CdGa4O7 (C2/c), neutral Ga vacancy (site 2 of 2), 24-atom cell, from the pure elements by DFT-LDA (remark: doubtful: it includes the strain energy of another functional's geometry) -> formation energy 10.6 eV
Hg3ZrSe2Br6 (P21/c), (001) surface, 6.8 Å film by HSE06 hybrid DFT -> electron affinity (EA) 3.6 eV
ordered Cd0.25Hg0.75Te (No. 160), (11-20) face, 11.5 Å film by HISS -> theoretical lowest direct band-gap energy E_dir 1.427 eV
lanthanum uranium arsenide LaUAs2 (No. 123), (110) face, 8.8 Å film by HSE06 hybrid DFT -> theoretical band-gap energy 0.0 eV
magnesium titanium oxide Mg2TiO4 (No. 55), V(Ti)⁰, 28-atom cell by r2SCAN meta-GGA -> average outward breathing displacement of the defect's nearest neighbours 0.246 angstrom, largest host-atom relaxation distance 0.278 angstrom
SrRhZn (Pnma) by PET-OMat-S (machine-learned potential) -> formation energy per atom -0.3 eV/atom
scandium titanium oxide ScTiO (No. 129) by r2SCAN meta-GGA -> density of states N(E) averaged over approximately E_F ± 0.4 eV 0.776 states/eV per atom
Sc-Pd-Zn compound Sc2PdZn5 (No. 11), Hf(Sc) (10-fold site), 1 in 8 by HSE06 hybrid DFT (remark: doubtful: it includes the strain energy of another functional's geometry) -> ΔE_sub 0.5 eV
HfAuAl (P31m) by r2SCAN+SOC -> density of states N(E) averaged over approximately E_F ± 0.4 eV 0.421 states/eV per atom
Zr5TaGe4 (P4/m), neutral Zr vacancy (6-fold site), 30-atom cell, from the pure elements by HSE06 hybrid DFT (remark: doubtful: it includes the strain energy of another functional's geometry) -> formation energy 4.1 eV
Zr3Sn (Pm-3m) by r2SCAN meta-GGA -> density of states N(E) averaged over approximately E_F ± 0.4 eV 1.130 states/eV per atom, polycrystalline shear modulus in the Voigt-Reuss-Hill approximation 42.01 GPa, Young's modulus (Voigt–Reuss–Hill average) 111.2 GPa, elastic constant C11 127.5 GPa, elastic constant C12 93.84 GPa, elastic constant C44 76.10 GPa
magnesium cadmium zinc sulfide MgCdZnS3 (No. 8), H(i)⁰, 36-atom cell by r2SCANh -> theoretical max. energy gap near E_F 1.734 eV, theoretical E_LUMO − E_HOMO 0.973 eV, net spin magnetisation per cell 1 Bohr magnetons, max. atomic spin moment m_s 0.168 Bohr magnetons
RuNi3Al4 (P4/mmm), (110) surface, 6.2 Å film by N12 -> vacuum work function 4.5 eV
hafnium telluride Hf5Te4 (No. 87), La(Hf) (13-fold site), 20% La by AM05 -> density of states N(E) averaged over approximately E_F ± 0.4 eV 0.795 states/eV per atom
CaHgO2 (P63/mmc), (11-20) surface, 7.1 Å film by r2SCAN meta-GGA -> VBM depth below vacuum 5.0 eV
Ti-Co-Al compound Ti6Co7Al16 (No. 225), W(Ti), 1 in 6 by DFT (PBEsol) -> density of states N(E) averaged over approximately E_F ± 0.4 eV 0.609 states/eV per atom
titanium indium nitride Ti3InN (No. 12), (010) face, 6.2 Å film by HSE06 hybrid DFT -> density of states N(E) averaged over approximately E_F ± 0.2 eV 0.501 states/eV per atom
barium hafnium oxide Ba2Hf3O8 (No. 12) by OFR2 -> conduction-band effective mass 0.69 m_0
CaF2-type N2U, (111) face, 12.1 Å film by LDA+SOC -> electron affinity (EA) 5.0 eV
Ag2Cu2Al (P3m1), neutral Al-on-Cu antisite (site 2 of 4), 40-atom cell, from the pure elements by DFT (PBEsol) -> formation energy -0.3 eV
ordered Ta0.5Nb0.5Mo (No. 123), (110) face, 4.5 Å film by r2SCAN+SOC -> E_surf 2.9 J/m²
Co-Pt compound CoPt3 (No. 221), Be(Co), 1 in 8 by r2SCAN meta-GGA (remark: doubtful) -> net spin magnetisation per cell 19.63 Bohr magnetons
Zr5TiBSb2 (Amm2) by PET-OMat-S (machine-learned potential) -> shear sound speed (polycrystalline) 3.068 km s⁻¹, elastic-constant Debye temperature T_D 373.6 K
Rh-Ni compound RhNi (No. 141), H(i)⁰, 36-atom cell by r2SCAN meta-GGA -> density of states N(E) averaged over approximately E_F ± 0.4 eV 1.516 states/eV per atom